Calculated properties

PBEsol+D3 gives Al2Ga2S2Te3Se (space group P1) a mixing energy relative to GaAlSSe2 and GaAlSTe2 in the Cc structure of 9.998 meV atom⁻¹.
HSE06 predicts that AlGaSTeSe (space group P1) (remark: doubtful: it includes the strain energy of another functional's geometry) has a mixing energy relative to GaAlSSe2 and GaAlSTe2 in the Cc structure of 9.160 meV atom⁻¹.
PBEsol+D3 gives Al2Ga2S2TeSe3 (space group P1) a mixing energy relative to GaAlSSe2 and GaAlSTe2 in the Cc structure of 3.425 meV atom⁻¹.